compound, system, theory, remark, free energy difference at 25 °C between the two points that fix the ωB97M-V barrier (upper minus lower) [kJ/mol]
"aqueous B(OH)2-NHSiH3 + OH⁻ reaction (B–N cleavage, SiBN cluster model)", "3 additional explicit water molecules, 1 M etchant, associative mechanism", B3LYP-D4/C-PCM, this method missed its lab check, 62.2